Relaxed structures from a DFT study of Zn on Hf's site near the interface of amorphous HfO2 on amorphous InGa3Zn2O8

They can include metastable forms and reference structures, such as a clean host or a free molecule. Learned potentials proposed many of the starting structures, and made any amorphous part.

A periodic cell (Ga30Hf39In10O160Zn21), relaxed in r2SCAN:
260
Lattice="11 0 0 0 11 0 0 0 25.96" pbc="T T T"
Ga 0.873 4.825 0.205
O 5.779 8.793 0.308
O 0.731 1.222 0.369
Ga 1.706 9.235 0.455
O 4.14 0.032 0.63
O 0.579 7.791 0.612
O 4.44 5.683 0.7
O 10.094 5.681 0.825
O 3.305 8.352 0.875
Zn 4.748 1.855 1.012
In 9.711 2.392 1.125
O 7.83 9.733 1.363
Zn 7.128 7.856 1.563
Zn 7.351 0.656 1.708
O 1.724 5.439 1.736
O 7.201 5.867 1.707
Ga 4.637 9.626 1.846
In 9.875 9.761 1.873
O 1.018 10.224 1.919
Zn 5.669 4.619 2.046
Ga 1.423 1.226 2.116
O 3.137 2.013 2.201
O 6.081 2.682 2.153
Ga 0.298 6.816 2.261
O 0.522 2.908 2.388
O 9.491 7.717 2.434
O 9.344 0.78 2.454
Ga 8.877 5.44 2.547
In 3.334 6.752 2.459
O 8.78 3.586 2.573
Zn 2.66 3.817 2.697
O 5.15 7.936 2.836
O 5.869 0.009 2.878
O 1.59 7.816 3.152
O 3.482 10.081 3.319
O 4.202 4.941 3.376
O 10.56 5.614 3.507
Zn 4.097 0.925 3.626
Zn 7.385 2.772 3.614
Ga 1.697 9.631 3.667
Ga 0.226 3.978 3.885
O 1.201 0.66 4.01
O 10.111 9.701 4.215
O 8.13 6.019 4.254
Ga 6.753 10.622 4.444
In 10.065 0.833 4.474
In 8.96 7.926 4.483
O 1.938 4.144 4.593
Ga 5.364 7.85 4.662
O 7.022 8.845 4.668
O 7.976 1.014 4.894
O 3.367 6.887 4.918
O 10.28 2.923 5.053
O 6.552 3.551 5.122
O 3.727 1.849 5.23
Ga 3.457 5.049 5.169
Ga 7.159 5.189 5.531
O 1.667 9.365 5.539
O 5.829 6.427 5.708
O 5.887 0.21 5.961
In 1.897 1.256 5.969
Zn 5.021 2.867 6.162
Ga 2.714 8.036 6.17
O 4.531 8.702 6.34
Zn 10.873 9.409 6.297
O 9.71 7.873 6.431
O 10.822 0.383 6.523
Ga 7.456 1.133 6.74
Ga 10.451 3.369 6.821
O 4.051 4.501 6.849
Ga 4.709 10.405 7.085
O 1.087 2.664 7.31
O 10.51 5.119 7.335
O 7.901 5.219 7.254
O 3.012 0.063 7.398
Zn 5.63 7.275 7.386
O 6.295 2.322 7.574
O 9.075 2.307 7.571
Ga 9.116 6.604 7.598
O 1.974 7.473 7.744
O 8.307 10.762 7.752
Ga 9.956 0.566 8.213
Zn 0.903 5.899 8.284
O 7.354 7.681 8.252
In 7.691 3.625 8.65
O 5.731 10.447 8.608
O 0.318 9.955 8.657
Ga 4.233 4.71 8.766
Ga 7.402 9.472 8.83
O 4.519 6.688 8.874
Ga 2.143 10.4 8.882
Zn 1.771 2.703 9.023
Zn 5.448 1.564 9.184
O 3.771 2.936 9.19
O 10.169 6.944 9.19
Ga 2.812 7.441 9.46
O 6.031 4.679 9.593
O 2.331 5.548 9.632
O 3.41 9.225 9.558
Ga 10.678 8.738 9.93
O 1.956 0.828 9.998
O 9.893 1.073 10.035
O 7.153 2.116 10.1
O 8.925 9.394 10.104
In 6.328 6.718 10.16
O 8.859 4.234 10.438
O 6.389 8.924 10.498
O 1.263 7.948 10.605
Ga 9.538 5.949 10.683
Ga 4.802 9.953 10.653
O 4.817 0.771 10.808
O 1.135 3.221 10.762
Ga 8.311 1.03 11.02
Zn 0.462 0.534 11.133
In 3.299 2.089 11.227
O 8.14 6.947 11.206
Ga 1.833 4.889 11.413
Zn 7.201 3.564 11.519
O 3.531 4.122 11.735
O 10.963 5.416 11.703
Ga 7.935 8.916 11.655
O 5.069 6.768 11.841
O 0.062 9.729 11.935
In 10.25 3.267 12.024
O 7.736 10.782 12.234
O 4.365 9.431 12.363
O 8.343 2.207 12.519
Ga 4.757 5.151 12.531
Ga 1.085 8.179 12.508
O 10.987 1.439 12.816
O 2.097 6.487 12.816
O 2.821 1.133 13.012
O 6.275 4.234 12.982
Zn 5.631 8.185 13.125
O 1.268 3.841 13.332
O 7.51 8.402 13.34
O 10.558 7.47 13.452
Zn 10.399 10.622 13.485
Zn 3.419 10.37 13.649
O 9.656 4.342 13.83
Hf 0.268 5.594 13.9
Hf 7.46 0.911 14.105
O 2.028 8.785 14.111
Hf 1.524 2.071 14.172
O 4.371 5.378 14.389
Zn 8.904 7.675 14.385
Hf 3.214 7.077 14.632
O 5.742 2.13 14.707
O 9.009 10.814 14.779
Hf 5.809 4.134 15.048
O 4.947 8.078 14.95
O 0.687 0.214 15.084
O 1.806 5.738 15.31
O 6.176 10.706 15.269
O 8.463 2.247 15.383
O 2.974 2.472 15.585
O 7.41 5.159 15.649
O 3.361 10.653 15.575
Hf 9.183 4.177 15.85
O 10.32 5.864 15.756
O 0.234 2.674 15.853
O 8.006 7.945 16.036
Hf 4.676 1.066 16.125
Hf 9.993 1.036 16.163
Hf 1.528 9.668 16.169
Hf 6.225 8.923 16.389
O 0.087 8.168 16.548
O 2.73 7.744 16.563
O 5.483 3.969 17.028
Hf 0.999 6.424 16.992
Hf 1.928 2.989 17.285
O 10.424 10.42 17.294
O 10.978 4.214 17.526
O 5.554 7.221 17.536
O 6.037 1.221 17.62
Hf 9.234 8.526 17.596
O 8.431 4.202 17.803
Hf 6.929 5.683 17.837
O 7.649 9.775 17.807
O 3.605 1.914 17.945
O 5.056 9.71 17.945
O 2.306 9.973 17.93
O 9.474 1.684 18.012
O 2.333 4.837 17.994
O 1.142 1.552 18.423
Hf 3.722 8.114 18.422
O 10.829 5.396 18.452
O 8.443 6.89 18.567
Hf 5.408 2.855 18.8
O 1.586 7.419 18.894
Hf 9.846 3.414 19.141
Hf 6.494 10.902 19.229
Hf 10.19 0.128 19.261
Hf 2.789 0.433 19.33
O 10.224 8.931 19.337
O 6.12 4.851 19.438
O 3.806 6.47 19.68
O 7.055 2.171 19.817
Hf 1.752 5.548 19.904
O 4.76 0.889 19.996
O 3.328 9.364 20.092
O 0.722 3.759 20.188
O 8.371 10.763 20.166
Zn 9.346 6.432 20.348
O 0.949 10.767 20.25
O 9.966 1.832 20.517
O 4.337 3.388 20.456
Hf 0.918 8.712 20.527
O 8.981 4.466 20.622
O 6.186 9.606 20.859
O 2.476 1.615 21.076
O 0.31 6.665 21.062
Hf 4.717 5.296 21.156
Hf 7.54 3.246 21.436
Hf 0.643 2.167 21.533
O 8.24 7.53 21.466
O 2.611 5.458 21.698
Hf 4.402 9.011 21.846
Hf 8.179 9.51 21.787
O 10.36 9.452 21.848
Hf 4.257 1.973 22.043
O 6.631 4.916 22.039
O 5.242 7.121 22
O 2.259 8.307 22.1
O 4.303 10.917 22.504
O 6.237 2.082 22.595
O 4.256 3.96 22.919
O 8.663 2.752 23.04
Hf 1.581 6.642 23.045
Hf 7.096 6.729 22.952
O 0.509 3.389 23.097
O 0.495 0.869 23.212
O 7.007 8.717 23.426
O 8.747 10.536 23.507
Hf 10.793 10.043 23.747
O 8.887 5.982 23.757
O 0.206 8.035 23.822
O 3.225 1.629 24.006
Hf 9.729 4.179 24.009
O 4.22 8.842 23.968
O 3.097 6.317 24.344
Hf 7.08 2.109 24.531
O 0.363 5.654 24.514
O 5.87 6.026 24.564
Hf 4.006 10.774 24.563
O 6.138 0.195 24.746
Hf 1.34 2.08 24.677
Hf 4.138 4.447 24.827
O 1.876 10.165 24.847
Hf 7.626 9.74 25.175
O 8.106 3.811 25.275
Hf 10.049 7.251 25.315
O 5.413 2.952 25.392
Hf 4.55 7.433 25.377
O 2.355 3.76 25.483
O 9.837 9.49 25.544
O 10.748 3.353 25.557
O 8.068 7.585 25.612
Zn 7.416 5.547 25.759
O 8.223 1.159 25.951

A periodic cell (Ga30Hf39In10O160Zn21, charge +2), relaxed in r2SCAN:
260
Lattice="11 0 0 0 11 0 0 0 25.96" pbc="T T T"
Ga 0.856 4.745 0.188
O 0.578 1.214 0.389
Ga 1.766 9.228 0.535
O 0.638 7.784 0.621
O 4.445 5.664 0.719
O 4.25 10.922 0.661
O 10.196 5.702 0.871
O 3.44 8.393 0.901
Zn 4.702 1.823 1.034
In 9.65 2.388 1.101
O 7.628 9.83 1.357
O 7.172 5.823 1.635
O 1.771 5.406 1.694
Zn 7.221 0.746 1.77
Zn 7.056 7.886 1.803
In 9.722 9.767 1.839
O 0.934 10.217 1.901
Ga 1.332 1.218 2.126
O 6.165 2.571 2.14
Zn 5.67 4.537 2.058
Ga 4.457 9.711 2.102
O 3.088 1.954 2.189
Ga 0.412 6.702 2.213
O 9.114 7.706 2.309
O 0.51 2.959 2.358
O 9.255 0.801 2.469
Ga 8.84 5.514 2.533
In 3.385 6.714 2.466
O 8.807 3.642 2.572
Zn 2.616 3.775 2.712
O 5.187 8.018 2.847
O 5.711 0.003 3.007
O 1.604 7.794 3.104
O 4.209 4.88 3.373
O 10.527 5.709 3.519
O 3.265 10.102 3.451
Zn 3.975 0.936 3.729
Zn 7.458 2.8 3.652
Ga 1.423 9.595 3.717
Ga 0.146 4.008 3.866
O 1.112 0.697 4.023
O 10.235 9.62 4.004
O 8.084 6.038 4.245
In 10.022 0.778 4.496
In 9.022 7.911 4.474
Ga 6.699 10.624 4.503
O 1.873 4.225 4.555
Ga 5.396 7.859 4.703
O 7.059 8.856 4.677
O 7.955 0.986 4.926
O 3.409 6.895 4.863
O 10.229 2.932 5.038
O 6.537 3.547 5.119
Ga 3.426 5.044 5.163
O 3.627 1.944 5.265
Ga 7.152 5.184 5.542
O 1.566 9.299 5.575
O 5.833 6.428 5.732
O 5.829 0.249 5.995
In 1.829 1.244 5.998
Ga 2.72 8.029 6.128
Zn 4.99 2.89 6.186
O 4.53 8.706 6.331
O 9.691 7.9 6.441
O 10.762 0.336 6.526
Zn 10.959 9.332 6.655
Ga 7.41 1.154 6.767
Ga 10.409 3.407 6.801
O 4.018 4.533 6.85
Ga 4.68 10.397 7.12
O 0.999 2.632 7.337
O 7.899 5.22 7.257
O 10.501 5.152 7.306
O 2.971 0.037 7.381
Zn 5.628 7.268 7.413
O 9.037 2.336 7.558
O 6.264 2.356 7.592
Ga 9.092 6.625 7.613
O 1.989 7.464 7.716
O 8.27 10.794 7.778
Ga 9.901 0.65 8.2
Zn 0.898 5.906 8.271
O 7.362 7.686 8.256
O 0.338 9.9 8.641
O 5.713 10.443 8.63
In 7.668 3.65 8.67
Ga 4.205 4.728 8.78
Ga 7.402 9.476 8.844
O 4.518 6.701 8.892
Ga 2.147 10.402 8.904
Zn 1.747 2.722 9.024
Zn 5.433 1.595 9.201
O 3.743 2.949 9.18
O 10.174 6.951 9.192
Ga 2.81 7.448 9.447
O 6.011 4.69 9.607
O 2.327 5.55 9.622
O 3.415 9.229 9.556
O 1.936 0.838 9.992
O 9.895 1.084 10.029
Ga 10.681 8.74 9.968
O 7.151 2.126 10.112
O 8.937 9.408 10.11
In 6.327 6.722 10.185
O 8.863 4.24 10.442
O 6.406 8.93 10.501
O 1.276 7.947 10.609
Ga 4.819 9.967 10.635
Ga 9.542 5.955 10.685
O 4.798 0.787 10.806
O 1.138 3.228 10.78
Ga 8.315 1.045 11.027
Zn 0.457 0.555 11.143
In 3.281 2.104 11.223
O 8.149 6.956 11.211
Ga 1.837 4.905 11.413
Zn 7.214 3.575 11.532
O 3.534 4.133 11.731
O 10.964 5.424 11.716
Ga 7.948 8.929 11.657
O 5.07 6.777 11.864
O 0.077 9.739 11.929
In 10.26 3.28 12.044
O 7.755 10.799 12.248
O 4.404 9.445 12.35
O 8.363 2.224 12.528
Ga 4.765 5.149 12.532
Ga 1.117 8.193 12.505
O 10.995 1.442 12.838
O 2.11 6.489 12.819
O 2.82 1.146 13.014
O 6.296 4.257 12.993
Zn 5.654 8.198 13.127
O 7.53 8.419 13.341
O 1.27 3.855 13.35
O 10.59 7.499 13.455
Zn 10.408 10.62 13.489
Zn 3.474 10.408 13.616
O 9.667 4.361 13.861
Hf 0.279 5.62 13.904
Hf 7.485 0.926 14.114
O 2.084 8.802 14.088
Hf 1.532 2.087 14.18
O 4.375 5.371 14.397
Zn 8.928 7.7 14.375
Hf 3.243 7.075 14.62
O 5.777 2.146 14.703
O 9.036 10.836 14.798
Hf 5.827 4.146 15.047
O 4.966 8.088 14.951
O 0.695 0.217 15.133
O 1.809 5.773 15.322
O 6.206 10.732 15.297
O 8.49 2.273 15.413
O 3.006 2.489 15.574
O 3.43 10.671 15.555
O 7.417 5.183 15.689
O 10.31 5.93 15.758
O 0.264 2.686 15.876
Hf 9.194 4.22 15.858
O 8.003 8.015 16.013
Hf 4.705 1.111 16.131
Hf 1.639 9.682 16.113
Hf 10.005 1.055 16.183
Hf 6.215 8.947 16.394
O 0.118 8.259 16.532
O 2.763 7.774 16.559
O 5.498 3.936 17.023
Hf 0.992 6.497 16.979
Hf 1.968 3.042 17.269
O 10.286 10.467 17.394
O 0.01 4.266 17.491
O 5.541 7.231 17.535
Hf 9.227 8.594 17.548
O 6.035 1.213 17.664
Hf 6.915 5.71 17.838
O 3.609 1.922 17.943
O 8.461 4.251 17.869
O 7.61 9.78 17.852
O 2.274 10.058 17.918
O 9.485 1.735 18.046
O 2.356 4.874 18.008
O 5.039 9.705 17.999
O 10.855 5.438 18.44
Hf 3.728 8.114 18.432
O 1.135 1.7 18.488
O 8.42 6.947 18.509
Hf 5.42 2.872 18.823
O 1.606 7.461 18.877
Hf 9.912 3.433 19.086
Hf 10.073 0.152 19.322
Hf 2.735 0.498 19.323
Hf 6.431 10.879 19.255
O 6.046 4.894 19.412
O 10.196 8.865 19.377
O 3.806 6.517 19.728
O 7.035 2.197 19.87
Hf 1.762 5.574 19.897
O 4.717 0.883 20.033
O 3.237 9.382 20.111
O 0.672 3.815 20.248
Zn 9.482 6.816 20.186
O 0.856 10.824 20.243
O 8.31 10.759 20.231
O 4.265 3.382 20.425
O 8.911 4.699 20.502
Hf 0.989 8.759 20.501
O 9.824 1.961 20.588
O 6.151 9.566 20.924
O 0.353 6.736 21.036
O 2.424 1.621 21.112
Hf 4.731 5.247 21.136
Hf 7.665 3.094 21.549
O 8.264 7.47 21.504
Hf 0.593 2.19 21.554
O 2.609 5.446 21.699
Hf 8.139 9.458 21.832
O 9.308 4.579 21.893
Hf 4.351 8.982 21.867
O 10.342 9.43 21.88
Hf 4.234 1.945 22.019
O 6.648 4.797 22.009
O 5.251 7.081 22.04
O 2.263 8.311 22.128
O 4.217 10.882 22.517
O 6.237 2.054 22.58
O 4.237 3.899 22.898
Hf 7.071 6.627 22.901
Hf 1.606 6.623 23.033
O 0.463 0.804 23.206
O 8.652 2.498 23.239
O 0.514 3.324 23.161
O 7.134 8.6 23.501
O 8.706 10.548 23.51
Hf 10.694 10.025 23.736
O 0.249 8.039 23.873
O 3.183 1.617 24.03
Hf 9.651 4.169 23.953
O 4.25 8.826 24.012
O 8.639 6.118 24.302
O 3.091 6.278 24.346
O 0.307 5.628 24.452
O 5.798 5.86 24.497
Hf 7.05 2.059 24.557
Hf 3.904 10.755 24.569
O 6.036 0.178 24.687
Hf 1.278 2.03 24.683
Hf 4.1 4.391 24.793
O 1.868 10.185 24.932
Hf 7.483 9.852 25.178
O 8.093 3.719 25.303
Hf 10.152 7.205 25.325
O 5.368 2.933 25.445
Hf 4.606 7.365 25.379
O 10.675 3.351 25.516
O 2.307 3.71 25.482
O 9.573 9.216 25.53
Zn 7.229 5.349 25.753
O 8.161 1.045 25.926
O 6.312 8.24 25.93

A periodic cell (Ga30Hf39In10O160Zn21), relaxed in r2SCAN:
260
Lattice="11 0 0 0 11 0 0 0 25.96" pbc="T T T"
Ga 0.88 4.796 0.131
O 0.584 1.247 0.375
Ga 1.797 9.25 0.534
O 4.498 5.691 0.733
O 0.625 7.843 0.659
O 4.289 10.937 0.667
O 10.213 5.749 0.875
O 3.471 8.407 0.902
Zn 4.726 1.846 1.001
In 9.692 2.391 1.075
O 7.628 9.878 1.346
O 7.202 5.818 1.619
Zn 7.237 0.78 1.737
O 1.795 5.421 1.661
Zn 7.075 7.901 1.798
In 9.727 9.778 1.832
O 0.969 10.244 1.907
Zn 5.693 4.541 2.022
Ga 1.354 1.216 2.116
O 6.189 2.575 2.137
Ga 4.481 9.722 2.102
O 3.111 1.957 2.176
Ga 0.459 6.707 2.206
O 9.079 7.731 2.319
O 0.543 2.955 2.372
In 3.429 6.711 2.444
O 9.295 0.812 2.473
Ga 8.87 5.53 2.505
O 8.856 3.652 2.556
Zn 2.612 3.781 2.684
O 5.216 8.023 2.853
O 5.729 0.013 3.01
O 1.652 7.792 3.107
O 4.224 4.861 3.359
O 10.556 5.724 3.51
O 3.292 10.105 3.459
Zn 7.5 2.813 3.629
Zn 4.002 0.949 3.714
Ga 1.451 9.591 3.72
Ga 0.149 4.01 3.864
O 1.142 0.692 4.039
O 10.268 9.607 3.995
O 8.12 6.018 4.241
In 10.053 0.765 4.5
O 1.881 4.229 4.543
In 9.045 7.901 4.478
Ga 6.724 10.613 4.487
Ga 5.421 7.842 4.707
O 7.083 8.846 4.684
O 7.988 0.956 4.932
O 3.442 6.872 4.865
O 10.235 2.93 5.038
O 6.573 3.528 5.107
Ga 3.446 5.018 5.148
O 3.651 1.936 5.266
Ga 7.191 5.163 5.538
O 1.587 9.264 5.579
O 5.871 6.407 5.725
O 5.846 0.224 5.983
In 1.864 1.214 6.009
Ga 2.741 7.993 6.135
Zn 5.025 2.875 6.178
O 4.554 8.671 6.334
O 9.721 7.868 6.443
O 10.794 0.305 6.541
Zn 10.991 9.295 6.681
Ga 7.431 1.107 6.766
Ga 10.431 3.387 6.806
O 4.042 4.51 6.837
Ga 4.714 10.36 7.117
O 1.032 2.621 7.323
O 10.528 5.129 7.316
O 7.932 5.181 7.254
Zn 5.653 7.224 7.416
O 3 10.989 7.381
O 6.292 2.321 7.578
O 9.066 2.305 7.561
Ga 9.108 6.604 7.629
O 2.018 7.424 7.725
O 8.296 10.749 7.77
Ga 9.914 0.618 8.203
O 7.393 7.646 8.237
Zn 0.912 5.876 8.313
O 5.757 10.405 8.612
In 7.686 3.611 8.675
O 0.367 9.833 8.656
Ga 4.2 4.681 8.78
O 4.533 6.661 8.883
Ga 7.428 9.427 8.853
Ga 2.175 10.346 8.906
Zn 1.753 2.685 9.027
Zn 5.45 1.549 9.183
O 3.756 2.893 9.16
O 10.198 6.912 9.211
Ga 2.836 7.398 9.466
O 6.011 4.641 9.583
O 2.356 5.487 9.636
O 3.445 9.185 9.573
O 1.936 0.793 9.967
O 9.893 1.023 10.028
Ga 10.706 8.715 10.027
O 7.157 2.081 10.102
O 8.935 9.351 10.121
In 6.319 6.662 10.198
O 8.862 4.186 10.441
O 6.413 8.862 10.487
O 1.319 7.869 10.619
Ga 9.552 5.896 10.689
Ga 4.844 9.91 10.674
O 4.813 0.731 10.775
O 1.147 3.169 10.779
Ga 8.307 0.983 11.026
Zn 0.472 0.499 11.14
In 3.294 2.033 11.216
O 8.145 6.889 11.184
Zn 7.203 3.528 11.544
Ga 1.842 4.827 11.464
O 3.553 4.059 11.728
O 10.956 5.346 11.727
Ga 7.944 8.857 11.68
O 5.05 6.735 11.857
O 0.072 9.653 11.871
In 10.261 3.211 12.077
O 7.704 10.734 12.225
O 4.484 9.409 12.389
O 8.342 2.169 12.514
Ga 1.132 8.097 12.516
Ga 4.732 5.122 12.555
O 10.979 1.358 12.812
O 2.825 0.99 12.949
O 2.1 6.377 12.856
O 6.283 4.244 12.99
Zn 5.673 8.108 13.184
O 1.274 3.773 13.347
O 10.584 7.445 13.421
O 7.571 8.285 13.354
Zn 10.386 10.494 13.477
Zn 3.477 10.277 13.671
O 9.709 4.247 13.909
Hf 0.251 5.569 13.927
Hf 7.425 0.892 14.105
Hf 1.567 1.975 14.128
O 2.095 8.692 14.08
O 4.327 5.326 14.406
Zn 8.923 7.536 14.498
O 5.737 2.12 14.692
Hf 3.171 7.001 14.739
O 8.956 10.793 14.747
O 4.907 8.044 14.97
O 0.6 10.951 15.017
Hf 5.787 4.108 15.059
O 6.126 10.707 15.265
O 8.437 2.248 15.388
O 1.668 5.724 15.412
O 3.034 2.507 15.506
O 3.339 10.654 15.568
O 7.355 5.164 15.709
O 10.075 6.027 15.675
O 0.406 2.328 15.775
Hf 9.15 4.179 15.913
Hf 9.959 0.991 16.119
Hf 4.615 1.103 16.12
O 7.935 8.074 16.056
Hf 1.55 9.579 16.172
Hf 6.145 8.963 16.419
O 2.697 7.776 16.61
O 0.013 8.201 16.646
O 5.406 3.945 17.012
O 10.958 4.18 17.126
Hf 0.696 6.313 17.131
Hf 1.861 3.102 17.17
O 10.237 10.499 17.416
O 5.453 7.247 17.528
O 5.962 1.246 17.638
Hf 9.152 8.641 17.623
Hf 6.86 5.754 17.827
O 9.534 1.869 17.943
O 3.527 1.95 17.907
O 8.458 4.358 17.907
O 7.547 9.875 17.855
O 2.143 10.193 17.921
O 2.188 4.922 18.05
O 4.974 9.743 17.996
O 8.225 7.054 18.527
Hf 3.67 8.136 18.451
O 1.086 1.928 18.597
Hf 5.335 2.893 18.803
O 10.75 5.832 18.918
Hf 10.114 3.692 18.958
O 1.615 7.593 18.955
Hf 10.022 0.344 19.28
Hf 2.679 0.589 19.323
Hf 6.409 10.956 19.252
O 5.994 4.896 19.388
O 10.15 8.899 19.434
O 3.797 6.555 19.73
O 6.946 2.172 19.846
O 4.657 0.933 20.019
Hf 1.704 5.698 19.964
Zn 9.512 6.833 20.1
O 3.213 9.477 20.113
O 8.312 10.855 20.235
O 0.769 10.958 20.25
O 4.213 3.421 20.424
O 0.707 3.93 20.373
O 9.79 2.123 20.509
O 8.879 4.702 20.491
Hf 0.963 8.853 20.521
O 6.17 9.621 20.902
Hf 4.723 5.281 21.122
O 2.411 1.646 21.163
O 0.465 6.91 21.26
Hf 0.567 2.235 21.509
Hf 7.718 3.098 21.453
O 8.308 7.503 21.457
O 2.655 5.553 21.748
Hf 4.366 9.041 21.849
Hf 8.168 9.491 21.797
O 9.296 4.71 21.887
O 10.335 9.488 21.927
Hf 4.245 1.984 22.002
O 6.655 4.807 21.967
O 5.288 7.128 22.012
O 2.32 8.479 22.194
O 6.262 2.087 22.55
O 4.264 10.929 22.527
Hf 7.115 6.632 22.826
O 4.252 3.923 22.892
Hf 1.644 6.77 23.031
O 0.462 0.848 23.215
O 8.69 2.529 23.172
O 0.513 3.35 23.154
O 7.177 8.617 23.473
O 8.686 10.604 23.51
Hf 10.675 10.096 23.757
Hf 9.673 4.213 23.887
O 0.289 8.14 23.942
O 3.199 1.651 24.041
O 4.315 8.871 24.019
O 8.663 6.182 24.289
O 0.334 5.699 24.441
O 3.133 6.314 24.39
Hf 7.085 2.101 24.502
O 5.822 5.888 24.468
Hf 3.929 10.794 24.567
O 6.062 0.224 24.701
Hf 1.291 2.074 24.661
Hf 4.124 4.429 24.77
O 1.919 10.232 24.959
O 8.097 3.775 25.214
Hf 7.486 9.866 25.15
Hf 10.161 7.247 25.318
O 5.399 2.966 25.436
Hf 4.646 7.39 25.354
O 10.685 3.408 25.5
O 2.331 3.746 25.468
O 9.564 9.261 25.546
Zn 7.26 5.403 25.718
O 8.199 1.12 25.918
O 6.374 8.233 25.923
